Computed values

r2SCAN+rVV10 predicts that a surface Ni atom (bonded to H and 4 Si, and to Si of the adsorbate; 0.1 Å above the adsorbate-free surface's top heavy atom) beside reacted SiH3 (split into SiH2 (on Ni and Si) and H (on Si)) on pristine (010) facet of Pnma NiSi (smallest lattice constant b) (surface coverage 0.89 nm⁻²) (remark: the thin slab distorts; the surface is metastable, as it has a lower form; other products may be lower) has a bonded Ni–H distance of 1.68 Å, a shortest Ni–Si bond length of 2.26 Å, a longest Ni–Si bond length of 2.32 Å and a Ni–Si bond length to the adsorbate of 2.52 Å.